B2Pt5(110) surface (C2/c), 9.0 Å thick by r²SCAN+SOC (remark: doubtful: it includes the strain energy of another functional's geometry) → E_surf 1.69 J/m²
Zn7Al (P-6m2), Cd substituting for Zn (site 3 of 3), 1 in 21 by r2SCAN → energy of substitution 0.32 eV
NiRhZn2 (P4/mmm), neutral vacant Zn site, 32-atom cell, μi = μi(pure element) by r2SCAN → E_f 2.71 eV
HfTe5, neutral Hf-on-Te antisite (site 5 of 5) in a sheet, 30-atom host supercell, Hf-rich regime by LDA (remark: doubtful: it includes the strain energy of another functional's geometry) → E_f -0.84 eV
ordered Rb0.5K0.5CaSb (P4mm), Rb-site Ba, 1-in-4 replacement by BLYP (remark: doubtful: it includes the strain energy of another functional's geometry) → energy of substitution 0.31 eV
CaGaPt2Si (P4/nmm) by r²SCAN+D3(BJ)-ATM → DOS within ~0.2 eV of EF 0.526 states/eV per atom
NbS6V (P-1) by rev-vdW-DF2 → ρ 3.831 g/cm³, mean nearest-neighbour distance 2.212 angstrom, lattice constant a 4.911 angstrom, unit cell dimension b 6.627 angstrom, c-axis lattice parameter 9.022 angstrom, Nb–neighbour distance averaged over the 8 closest atoms 2.551 angstrom
ZrTiSe4 (P2/m) by PBEsol → DOS within ~0.4 eV of EF 0.281 states/eV per atom